First-principles data

cubic K$_3$HTe (Pm$\bar{3}$m, cubic), temperature: 900, bands: hse06, carriers: holes, doping: 19 by r2SCAN's bands fitted to HSE06's (with spin-orbit coupling) → HSE06+SOC band gap of the bands used 3.63 eV
tetragonal Na$_2$BeSi$_5$ (I$\bar{4}$2d, tetragonal) by HSE06 hybrid DFT → theoretical minimum vertical gap between the valence and conduction bands 1.05 eV
orthorhombic titanium pyrophosphate (TiP$_2$O$_7$) (Pba2, orthorhombic) by HSE06 hybrid DFT → theoretical bandgap 5.39 eV
hexagonal PdPt$_2$Te$_3$ (P6$_3$/mmc, hexagonal), (11$\bar{2}$0)-oriented surface by r2SCAN+rVV10 → specific surface energy 0.71 J m⁻²
tetragonal K$_4$Mg$_2$ZrTiSi$_4$ (P$\bar{4}$2m, tetragonal), (0 0 1)-oriented surface by r2SCAN meta-GGA → specific surface energy 0.15 J m⁻²
monoclinic tantalum oxytribromide (TaOBr$_3$) (P2$_1$/m, monoclinic) by r2SCAN+rVV10 → bulk modulus K 27 GPa
triclinic Cu$_2$InAlSe$_3$S (P1, triclinic), (1 0 $\bar{1}$)-oriented surface by r2SCAN meta-GGA → specific surface energy 0.46 J m⁻²
cubic Li$_3$Nb$_4$Ru$_3$RhGe$_4$ (P$\bar{4}$3m, cubic) by HSE06 hybrid DFT → volume 14.6 Å^3/atom
B1 calcium sulfide by r2SCAN meta-GGA → electronic part of the relative permittivity at the r²SCAN level 4.59
Sn3P4 (P-43m) by DD-RSH-CAM with spin-orbit coupling → theoretical bandgap 1.50 eV
γ-sulfur (P2/c, monoclinic), (1 0 $\bar{2}$)-oriented surface by r2SCAN+rVV10 → specific surface energy 0.12 J m⁻²
tetragonal ordered Ge$_{0.75}$Si$_{0.25}$S$_2$ (P$\bar{4}$m2, tetragonal), temperature: 300 by Boltzmann equation in r2SCAN+rVV10 → average lattice thermal conductivity at 300 K (r2SCAN+rVV10) 25.6 W/(m K), lowest principal lattice thermal conductivity at 300 K from the phonon Boltzmann equation with r2SCAN force constants 0.77 W/(m K), max/min LTC anisotropy at 300 K (DFT-r2SCAN + BTE) 49.05, ⟨Γ/ω⟩ (phonon BTE, r2SCAN, 300 K) 0.70 %, relative coherence contribution to the lattice thermal conductivity at 300 K (BTE, r2SCAN) 1.00 %
scheelite zirconium germanate by r2SCAN meta-GGA → enthalpy of formation -2.80 eV per atom
GaSiAsSe (C2/m) by DD-r2SCANH with spin-orbit coupling → theoretical bandgap 1.98 eV
double perovskite La$_2$NiIrO$_6$ by Meep, on r2SCAN+U with the gap of HSE06 → WGP extinction ratio at 248 nm 6.9 dB, wire-grid transmittance T at λ = 248 nm 78 %
Zn4OS3 (P-43m) by HSE06 hybrid DFT → theoretical minimum vertical gap between the valence and conduction bands 2.29 eV